DFT results

## FeB-type YNi
r2SCAN meta-GGA results
shear elastic modulus: 23 GPa
elastic modulus (E): 64 GPa

## Ni27ZnSi26 (Pm-3m)
r2SCAN meta-GGA results
net magnetization: 0.00 μB per atom

## half-Heusler ThNiSn, point defect Vac$_{\mathrm{Ni}}^{0}$
r2SCANh results
vacancy-induced change in total magnetic moment: 0.00 Bohr magnetons

## Cs$_{4}$ZnO$_{3}$ (P2$_{1}$/c, no. 14)
r2SCAN meta-GGA results
E$_{form}$: -1.34 eV atom⁻¹

## BaZn2(AsO4)2 (P21/c)
r2SCAN meta-GGA results
calculated bandgap energy: 3.88 eV

## Nb2VO6 (P42/mnm)
r2SCAN meta-GGA results
ρ$_{calc}$: 5.37 g cm⁻³
energy relative to competing phases: -14 meV atom⁻¹
cohesive energy: 6.67 eV atom⁻¹

## Pd$_{5}$Cd$_{2}$Tl (I4/mmm, no. 139), point defect Co$_{\mathrm{i}}$
r2SCAN meta-GGA results
ΔV$_{rel}$(Co_i): 24.0 Å3
total magnetic moment of the cell with one extra Co atom relative to the pristine cell: 2.3 Bohr magnetons

## Y$_{17}$InIr$_{6}$O$_{36}$ (P1, no. 1)
r2SCANh results
calculated energy gap including spin-orbit interaction: 3.06 eV
ρ$_{calc}$: 6.83 g cm⁻³
energy relative to competing phases: 60 meV atom⁻¹

## CuMnVO4 (Cmcm)
r2SCAN meta-GGA results
maximum magnetic moment on an individual atom: 4.09 Bohr magnetons
saturation magnetization: 0.00 T
E(lowest non-FM order) − E(FM): -16 meV per magnetic atom

## Er$_{2}$(CN$_{2}$)NBr (Cmmm, no. 65)
G₀W₀@r2SCAN results
remark: 4f levels left out
calculated E$_{g}$ (G0W0): 3.32 eV

## WRu$_{4}$Ga$_{3}$ (R$\bar{3}$m, no. 166)
r2SCAN meta-GGA results
E$_{form}$: -0.34 eV atom⁻¹

## K$_{2}$(SeH)Br (P2$_{1}$/m, no. 11)
r2SCAN+rVV10 results
K$_{0}$: 16 GPa

## Cu$_{2}$ZnSiTe$_{2}$Se$_{2}$ (Fmm2, no. 42)
r2SCAN+rVV10 results
E$_{form}$: -0.31 eV atom⁻¹

## Ce$_{3}$Pd$_{4}$Si$_{4}$ (Immm, no. 71)
r2SCAN meta-GGA results
E$_{form}$: -0.95 eV atom⁻¹

## In$_{4}$GeAs$_{2}$S(102) surface (I$\bar{4}$, no. 82)
r2SCAN+rVV10 results
surface energy γ: 0.66 J/m²

## Sr$_{3}$Ga$_{4}$O$_{9}$ (P$\bar{1}$, no. 2)
HSE06+D3 results
E$_{form}$: -2.48 eV atom⁻¹